First-principles data

compound; symmetry; system; functional; remark; result; lab value
Zn4Se3Te; I-42m; -; r2SCAN; -; total (electronic + ionic) dielectric constant 10; -
L21 NbNi2Ga; -; -; WC; -; "D(E) averaged from about 0.2 eV below to about 0.2 eV above E_F 0.606 states/eV per atom; average v_F 3.244 10⁵ m/s"; -
MgSc2HfO6; R-3, rhombohedral; -; DD-RSH-CAM; -; calculated band gap 8.0 eV; -
SrNiSn3; Fmm2, orthorhombic; -; HSEsol; -; calculated band gap 0.0 eV; SrNiSn3 (I4mm): band gap = 0 eV (a metal, no gap)
InAl3P2As2; P3m1, trigonal; -; PET-MAD-S 1.6 (machine-learned potential); -; volume 23 Å³ per atom; -
alpha-strontium metasilicate; -; biaxial ε_∥ = +1.6%, (100) plane; vdW-DF-C09; -; calculated direct gap E_g,dir 4.636 eV; -
CdSiBi2; I-42d, tetragonal; uniaxially strained by +2% along [100]; LDA; -; volume 32 Å³ per atom; -
LiLu2NbO6; R3, rhombohedral; -; HSE03+SOC; -; calculated band gap 5.3 eV; -
Cs2BaCaZnSe4; Cm, monoclinic; biaxial ε_∥ = +3%, (010) plane; r2SCAN; without LO-TO splitting; highest optical phonon frequency at Γ 254 cm-1; -
Al2Si2O7; C2/m; -; PBEsol; -; "v_t (polycrystal) 4.823 km s⁻¹; elastic Debye temperature θ_D 751.9 K"; -
Ca3Zn2Ga; P4/mmm; +1% biaxial strain in the (100) plane; WC; -; "D(E) averaged from about 0.2 eV below to about 0.2 eV above E_F 0.520 states/eV per atom; energy relative to the unstrained structure 0.827 meV per atom; mean in-plane stress σ_∥ (positive = tensile) 0.672 GPa"; -
Ti3Mo; Immm, orthorhombic; in the unit cell of V3Mo; PBEsol; -; "D(E) averaged from about 0.2 eV below to about 0.2 eV above E_F 1.268 states/eV per atom; average v_F 3.263 10⁵ m/s; direction-averaged ω_p 6.049 eV; ⟨ρλ⟩ (orientational average) 5.515 10⁻¹⁶ Ω m²"; -
HfPt2Se5Te; Cm, monoclinic; -; rVV10; -; volume 25 Å³ per atom; -
TiSi2C3; I-4m2; +0.75% uniaxial strain along [001]; MVS; -; calculated direct gap E_g,dir 1.224 eV; -
Ti6HfAl; P-6m2, hexagonal; biaxial ε_∥ = -0.5%, (0001) plane; PET-OMat-S (machine-learned potential); -; lowest ω_opt(Γ) (< 0 if imaginary) 50.52 cm-1; -
SnSiGe2; P3m1, trigonal; +4.5% [1-100] uniaxial strain, lateral dimensions fixed; GFN1-xTB (tight binding); -; lowest ω_opt(Γ) (< 0 if imaginary) 27.34 cm-1; -